Computed values

compound & case & functional & remark & normal translational energy of TiCl$_3$ at t = 30.45 fs [eV] & normal translational energy of TiCl$_3$ at t = 66.94 fs [eV] & normal translational energy of TiCl$_3$ at t = 131.5 fs [eV] & normal translational energy of TiCl$_3$ at t = 235.36 fs [eV] & normal translational energy of TiCl$_3$ at t = 330.79 fs [eV] \\
\hline
initially bare TiN(100), then modified (added Cl: 16.8 per nm²) & recoil ejection of TiCl3 from the surface, kick along the outward normal to the group TiCl3 as a whole, which has 3 Ti-Cl bonds to the surface and whose Ti lies 1.69 Å below the highest atom, 0.71 nm² cell at 0 K, one trajectory after a recoil of 2.662 eV & r²SCAN molecular dynamics & may be off, as the trajectory didn't conserve energy well & 1.95 & 0.96 & 0.25 & 0.19 & 0.22 \\